Simulation summary

At the r2SCAN level, an O atom (bonded to 2 In and 1 Ga; 3.44 Å from the defect) at interstitial H (charge -1; as a hydroxyl; nearest metals Zn at 2.5 Å, In at 2.8 Å, Ga at 2.9 Å, In at 2.9 Å and Ga at 3.5 Å) in a-InGaZnO₄ at a low density of 4.75 g/cm³ (remark: such values missed their lab check; a learned potential made the glass; it may ionize in a larger cell; metals trap two of the electrons, and in HSE06 such forms are almost never as stable as charge +1; includes a lasting rearrangement of the glass) shows a ¹⁷O C_Q of 4.32 MHz and an electric-field-gradient (EFG) asymmetry η of 0.20.
At the r2SCAN with semicore states level, an O atom (bonded to 1 In and 2 Ga at 1.85 to 2.13 Å) in a-In–Ga–Zn–O with cation ratio In:Ga:Zn = 1:1:2 (defect-free, quenched sample 1) (remark: such values missed their lab check; a learned potential made the glass) shows a ¹⁷O C_Q of 5.33 MHz.
According to HSE06 on r2SCAN geometries, an O atom (bonded to 3 In and 1 Ga; to 3 In without the defect; 3.15 Å from the defect) at interstitial H (charge -1; as a hydroxyl; nearest metals Ga at 2.4 Å, In at 2.6 Å, In at 2.7 Å, In at 3.2 Å and In at 3.2 Å) in a-In–Ga–Zn–O with cation ratio In:Ga:Zn = 2:2:1 (remark: such values missed their lab check; a learned potential made the glass; metals trap two of the electrons, and in HSE06 such forms are almost never as stable as charge +1; includes a lasting rearrangement of the glass) has a ¹⁷O C_Q of -1.45 MHz.
According to LAK on r2SCAN geometries, an O atom (bonded to 1 In, 1 Ga and 2 Zn; 3.53 Å from the defect) at interstitial H (charge -1; as H on metal; nearest metals Zn at 1.6 Å, Zn at 1.7 Å, Ga at 2.3 Å, Zn at 2.8 Å and In at 3.1 Å) in a-In–Ga–Zn–O with cation ratio In:Ga:Zn = 1:3:6 (remark: such values missed their lab check; a learned potential made the glass; usually not the lowest form at this charge; the sign means little, as η is near 1) has a ¹⁷O C_Q of 2.59 MHz.
At the r2SCAN with semicore states level, an O atom (bonded to 1 In, 1 Ga and 1 Zn at 1.81 to 2.08 Å) in amorphous In-Ga-Zn oxide (In:Ga:Zn = 2:1:2) (defect-free, quenched sample 2) (remark: such values missed their lab check; a learned potential made the glass) shows a ¹⁷O C_Q of 4.07 MHz.
According to HSE06 on r2SCAN geometries, an O atom (bonded to 1 In, 1 Ga and 1 Zn; 3.30 Å from the defect) at an O vacancy holding one H (charge +1; as H on metal; the missing O was bonded to 3 In; nearest metals In at 2.0 Å, In at 2.3 Å, In at 2.5 Å, Zn at 3.6 Å and In at 3.7 Å) in a-In–Ga–Zn–O with cation ratio In:Ga:Zn = 3:1:2 (remark: such values missed their lab check; a learned potential made the glass) has a ¹⁷O C_Q of 4.85 MHz.
At the r2SCAN level, an O atom (bonded to 3 Ga; 3.80 Å from the defect) at interstitial H (charge -1; as H on metal; nearest metals Ga at 1.7 Å, Ga at 2.0 Å, Ga at 2.2 Å, Ga at 2.7 Å and Ga at 2.9 Å) in Ga-Zn-O in the amorphous phase (Ga:Zn at. ratio 5:1) (remark: such values missed their lab check; a learned potential made the glass; usually not the lowest form at this charge) shows a ¹⁷O C_Q of 5.67 MHz and an electric-field-gradient (EFG) asymmetry η of 0.27.
According to r2SCAN, an O atom (bonded to 1 In, 1 Ga and 2 Zn; 2.59 Å from the defect) at an O vacancy holding one H (charge -1; as H on metal; the missing O was bonded to 1 In, 1 Ga and 1 Zn; nearest metals In at 1.7 Å, In at 2.0 Å, In at 2.3 Å, Zn at 2.3 Å and Zn at 3.7 Å) in a-In–Ga–Zn–O with cation ratio In:Ga:Zn = 5:1:6 (remark: such values missed their lab check; a learned potential made the glass; the structure isn't a minimum in HSE06; metals trap two of the electrons, and in HSE06 such forms are almost never as stable as charge +1; the sign means little, as η is near 1) has a ¹⁷O C_Q of 2.57 MHz and an electric-field-gradient (EFG) asymmetry η of 0.90.
At the HSE06 on r2SCAN geometries level, an O atom (bonded to 4 In; to 3 In without the defect; 2.60 Å from the defect) at interstitial H (charge -1; as H on metal; nearest metals In at 1.8 Å, In at 2.0 Å, Ga at 2.8 Å, In at 3.0 Å and Ga at 3.7 Å) in In-Ga-O in the amorphous phase (In:Ga at. ratio 3:1) (remark: such values missed their lab check; a learned potential made the glass; usually not the lowest form at this charge) shows a ¹⁷O C_Q of -2.28 MHz.
At the r2SCAN level, an O atom (bonded to 1 Ga and 3 Zn; 3.97 Å from the defect) at interstitial H (charge +1; as a hydroxyl; nearest metals Zn at 2.3 Å, Zn at 2.4 Å, Zn at 2.4 Å, In at 2.5 Å and Zn at 2.6 Å) in a-In–Ga–Zn–O with cation ratio In:Ga:Zn = 1:1:4 (remark: such values missed their lab check; a learned potential made the glass; includes a lasting rearrangement of the glass) shows a ¹⁷O C_Q of 2.12 MHz and an electric-field-gradient (EFG) asymmetry η of 0.74.
At the r2SCAN with semicore states level, an O atom (bonded to 3 In at 2.03 to 2.12 Å) in In-Ga-O in the amorphous phase (In:Ga at. ratio 2:1) (defect-free, quenched sample 1) (remark: such values missed their lab check; a learned potential made the glass) shows a ¹⁷O C_Q of 5.07 MHz.
According to HSE06 on r2SCAN geometries, an O atom (bonded to 2 In and 2 Zn; 3.26 Å from the defect) at an O vacancy (charge 0; the missing O was bonded to 3 In and 1 Zn; nearest metals In at 1.7 Å, In at 2.1 Å, Zn at 2.4 Å, In at 2.7 Å and Zn at 3.1 Å) in a-In–Ga–Zn–O with cation ratio In:Ga:Zn = 4:2:3 (remark: such values missed their lab check; a learned potential made the glass; it may ionize in a larger cell) has a ¹⁷O C_Q of 2.45 MHz.
According to HSE06 on r2SCAN geometries, an O atom (bonded to 3 In and 1 Zn at 2.07 to 2.20 Å) in a-In–Ga–Zn–O with cation ratio In:Ga:Zn = 3:1:1 (defect-free, quenched sample 2) (remark: such values missed their lab check; a learned potential made the glass) has a ¹⁷O C_Q of 2.60 MHz.
According to HSE06 on r2SCAN geometries, an O atom (bonded to 3 In and 1 Ga; 2.51 Å from the defect) at an O vacancy (charge 0; the missing O was bonded to 3 In; nearest metals In at 1.7 Å, In at 1.9 Å, In at 2.6 Å, Ga at 3.4 Å and Ga at 3.5 Å) in amorphous In-Ga oxide (In:Ga = 1:1) (remark: such values missed their lab check; a learned potential made the glass) has a ¹⁷O C_Q of -2.27 MHz.
At the LAK on r2SCAN geometries level, an O atom (bonded to 4 Zn; 2.96 Å from the defect) at an O vacancy (charge 0; the missing O was bonded to 2 In and 1 Zn; nearest metals In at 1.7 Å, Zn at 1.7 Å, In at 1.8 Å, Zn at 3.4 Å and Zn at 3.5 Å) in In-Zn-O in the amorphous phase (In:Zn at. ratio 1:1) (remark: such values missed their lab check; a learned potential made the glass) shows a ¹⁷O C_Q of -1.08 MHz.
According to r2SCAN with semicore states, an O atom (bonded to 3 In at 2.09 to 2.14 Å) in a-In–Ga–Zn–O with cation ratio In:Ga:Zn = 2:1:1 (defect-free, quenched sample 3) (remark: such values missed their lab check; a learned potential made the glass) has a ¹⁷O C_Q of 3.65 MHz.
According to r2SCAN, an O atom (bonded to 4 In; 3.77 Å from the defect) at interstitial H (charge +1; as a hydroxyl; nearest metals In at 2.6 Å, In at 2.6 Å, In at 2.8 Å, In at 2.8 Å and In at 3.5 Å) in amorphous form of In₂O₃ (remark: such values missed their lab check; a learned potential made the glass) has a ¹⁷O C_Q of 2.34 MHz and an electric-field-gradient (EFG) asymmetry η of 0.53.
At the HSE06 on r2SCAN geometries level, an O atom (bonded to 2 Ga and 1 Zn; 2.54 Å from the defect) at an O vacancy holding one H (charge -1; as H on metal; the missing O was bonded to 2 In and 2 Ga; nearest metals Ga at 1.8 Å, Ga at 2.2 Å, In at 2.3 Å, In at 2.3 Å and Ga at 3.4 Å) in a-In–Ga–Zn–O with cation ratio In:Ga:Zn = 4:1:1 (remark: such values missed their lab check; a learned potential made the glass; the structure isn't a minimum in HSE06; it may ionize in a larger cell; metals trap two of the electrons, and in HSE06 such forms are almost never as stable as charge +1) shows a ¹⁷O C_Q of 3.70 MHz.
According to LAK on r2SCAN geometries, an O atom (bonded to 2 Ga and 1 Zn; 2.35 Å from the defect) at interstitial H (charge +1; as a hydroxyl; nearest metals Ga at 2.4 Å, Zn at 2.5 Å, Zn at 2.8 Å, Zn at 2.9 Å and Zn at 2.9 Å) in amorphous In-Ga-Zn oxide (In:Ga:Zn = 1:3:2) (remark: such values missed their lab check; a learned potential made the glass) has a ¹⁷O C_Q of 4.01 MHz.
At the LAK on r2SCAN geometries level, an O atom (bonded to 4 In at 2.15 to 2.32 Å) in a-In–Ga–Zn–O with cation ratio In:Ga:Zn = 10:1:1 (defect-free, quenched sample 3) (remark: such values missed their lab check; a learned potential made the glass) shows a ¹⁷O C_Q of -2.65 MHz.
According to r2SCAN, an O atom (bonded to 3 In and 1 Zn at 2.15 to 2.39 Å) in In-Zn-O in the amorphous phase (In:Zn at. ratio 5:1) (defect-free, quenched sample 2) (remark: such values missed their lab check; a learned potential made the glass) has a ¹⁷O C_Q of 1.69 MHz and an electric-field-gradient (EFG) asymmetry η of 0.86.
According to r2SCAN, an O atom (neighbours Ga at 1.83 Å (which has 4 O), Zn at 1.95 Å (4 O), Zn at 1.98 Å (4 O); 2.85 Å from the defect) at an O vacancy holding one H (charge -1; as H on metal; the missing O was bonded to 1 In, 2 Ga and 1 Zn; nearest metals Zn at 1.5 Å, Ga at 1.8 Å, Ga at 2.1 Å, Zn at 2.6 Å and In at 3.6 Å) in a-In–Ga–Zn–O with cation ratio In:Ga:Zn = 2:3:1 (remark: such values missed their lab check; a learned potential made the glass; metals trap two of the electrons, and in HSE06 such forms are almost never as stable as charge +1) has a ¹⁷O C_Q of 5.27 MHz and an electric-field-gradient (EFG) asymmetry η of 0.21.
According to LAK on r2SCAN geometries, an O atom (bonded to 1 Ga and 3 Zn; 2.58 Å from the defect) at an O vacancy holding two H (charge 0; as two H on metals; the missing O was bonded to 1 Ga and 3 Zn; nearest metals Zn at 1.6 Å, Ga at 1.9 Å, Zn at 1.9 Å, Zn at 3.0 Å and Zn at 3.2 Å) in Ga-Zn-O in the amorphous phase (Ga:Zn at. ratio 1:2) (remark: such values missed their lab check; a learned potential made the glass) has a ¹⁷O C_Q of -2.18 MHz.
At the LAK on r2SCAN geometries level, an O atom (bonded to 1 In and 2 Zn; 2.74 Å from the defect) at interstitial H (charge -1; as H on metal; nearest metals In at 1.9 Å, In at 1.9 Å, In at 3.0 Å, In at 3.1 Å and In at 3.4 Å) in In-Zn-O in the amorphous phase (In:Zn at. ratio 2:1) (remark: such values missed their lab check; a learned potential made the glass; the structure isn't a minimum in HSE06; usually not the lowest form at this charge) shows a ¹⁷O C_Q of -4.98 MHz.
At the LAK on r2SCAN geometries level, an O atom (bonded to 3 In and 1 Zn; 2.51 Å from the defect) at interstitial H (charge -1; as a hydroxyl; nearest metals In at 2.4 Å, In at 2.6 Å, In at 2.6 Å, Ga at 2.7 Å and In at 3.0 Å) in a-In–Ga–Zn–O with cation ratio In:Ga:Zn = 5:1:3 (remark: such values missed their lab check; a learned potential made the glass; the structure isn't a minimum in HSE06; it may ionize in a larger cell; metals trap two of the electrons, and in HSE06 such forms are almost never as stable as charge +1) shows a ¹⁷O C_Q of 2.89 MHz.
According to r2SCAN, an O atom (bonded to 2 In and 2 Ga; 2.46 Å from the defect) at an O vacancy (charge 0; the missing O was bonded to 1 In and 2 Ga; nearest metals Ga at 1.3 Å, Ga at 1.7 Å, In at 2.5 Å, Ga at 3.1 Å and Ga at 3.4 Å) in a-In–Ga–Zn–O with cation ratio In:Ga:Zn = 1:4:1 (remark: such values missed their lab check; a learned potential made the glass) has a ¹⁷O C_Q of -2.49 MHz and an electric-field-gradient (EFG) asymmetry η of 0.78.
At the r2SCAN level, an O atom (bonded to 1 In, 1 Ga and 1 Zn at 1.84 to 2.11 Å) in a-In–Ga–Zn–O with cation ratio In:Ga:Zn = 3:2:1 (defect-free, quenched sample 1) (remark: such values missed their lab check; a learned potential made the glass) shows a ¹⁷O C_Q of 4.28 MHz and an electric-field-gradient (EFG) asymmetry η of 0.56.